First-principles data

With r²SCAN, we obtain for tetragonal barium silver oxide BaAg4O3 (P4/mmm) a magnetization M of 0.00 μB per atom.
Calculations on cubic neodymium nickel antimonide NdNiSb (F-43m) with r²SCAN (remark: 4f moments left out) yield a magnetization M of 0.00 μB per atom.
With r2SCAN+rVV10, we obtain for hexagonal magnesium tin antimonide MgSn2Sb2 (P63/mmc) a magnetization M of 0.00 μB per atom.
Calculations on tetragonal VFe3Al4 intermetallic (I4/mmm) with r²SCAN yield a magnetization M of 0.00 μB per atom.
With r2SCAN+rVV10, we obtain for triclinic bismuth ruthenium tantalum oxide BiRuTaO7 (P-1) a magnetization M of 0.00 μB per atom.
With r²SCAN, we obtain for tetragonal lithium gold fluoride Li2AuF6 (P42/mnm) a magnetization M of 0.00 μB per atom.
With r²SCAN, we obtain for cubic yttrium gallium oxide Y3GaO6 (Ia-3) a magnetization M of 0.00 μB per atom.
Calculations on Cr2Si (Pnma) with r²SCAN yield a magnetization M of 0.01 μB per atom.
Calculations on rhombohedral silver gold ruthenium selenide AgAuRu2Se5 (R3m) with r2SCAN+rVV10 (remark: the magnetic order is undecided) yield a magnetization M of 0.00 μB per atom.
Calculations on monoclinic potassium cobalt oxide K2CoO3 (C2/m) with r²SCAN yield a magnetization M of 0.00 μB per atom.
With r²SCAN, we obtain for tetragonal CrIrPt2 intermetallic (P4/mmm) a magnetization M of 0.63 μB per atom.
With r2SCAN+U, we obtain for tetragonal bismuth iron oxide Bi4Fe2O9 (P-421c) a magnetization M of 0.00 μB per atom.
Calculations on orthorhombic nickel gallium arsenide Ni2GaAs (Pmn21) with r²SCAN yield a magnetization M of 0.00 μB per atom.
With r²SCAN, we obtain for orthorhombic yttrium iron silicide YFeSi (Pnma) a magnetization M of 0.00 μB per atom.
With r²SCAN, we obtain for trigonal magnesium vanadium oxide Mg8VO9 (P-3m1) a magnetization M of 0.00 μB per atom.
With r2SCAN+rVV10, we obtain for cubic lithium zinc antimonide a magnetization M of 0.00 μB per atom.
Calculations on monoclinic PdIn2GeTe5 (P21) with r2SCAN+rVV10 yield a magnetization M of 0.00 μB per atom.
Calculations on tetragonal Mn2Zn intermetallic (I4/mmm) with r²SCAN yield a magnetization M of 0.00 μB per atom.
Calculations on monoclinic thallium tungsten oxide Tl2W2O7 (P21/c) with r²SCAN yield a magnetization M of 0.00 μB per atom.
Calculations on monoclinic hafnium nickel boride Hf4NiB (P2/m) with r²SCAN yield a magnetization M of 0.00 μB per atom.
Calculations on orthorhombic LaZnSiSb (Cmcm) with r2SCAN+rVV10 yield a magnetization M of 0.00 μB per atom.
With r²SCAN, we obtain for Ta4Si (P2/c) a magnetization M of 0.00 μB per atom.
Calculations on CsCN (R3m) with r²SCAN yield a magnetization M of 0.00 μB per atom.
Calculations on YCuCdAs2 (P3m1) with r2SCAN+U yield a magnetization M of 0.00 μB per atom.